{"compound": "amorphous InGaZnO₄ generated with a cooling rate of 270 K/ps", "system": "In atom (bonded to 5 O; 3.17 Å from the defect) at interstitial H (charge -1; as a hydroxyl; nearest metals Zn at 2.1 Å, Ga at 2.3 Å, Ga at 2.5 Å, In at 2.9 Å and In at 3.2 Å)", "method": "LAK on r2SCAN geometries", "remark": "such values missed their lab check, which had only other elements; a learned potential made the glass; metals trap two of the electrons, and in HSE06 such forms are almost never as stable as charge +1; includes a lasting rearrangement of the glass", "¹¹⁵In quadrupolar coupling constant C_Q [MHz]": 252}